| crystal | space group | system | method | remark | ΔV per P atom vs. the undoped host [Å³] |
|---|---|---|---|---|---|
| aluminum nitride (AlN) | P63mc | periodically ordered alloy containing 1 P_N per 8 N lattice sites, wurtzite structure, neutral Al8N7P cell of symmetry P3m1 | r2SCAN | good to about 1 Å³ | 16.0 |